* ordered Ag$_{3}$PTe$_{3.5}$S$_{0.5}$ (space group Pm, monoclinic): HSE06 energy of mixing from Ag3PS4 and Ag3PTe4 in the Pmn21 structure 8.286 meV/atom
* ordered Ag$_{3}$PTe$_{0.5}$S$_{3.5}$ (space group Pm, monoclinic): PBEsol energy of mixing from Ag3PS4 and Ag3PTe4 in the Pmn21 structure 16.37 meV/atom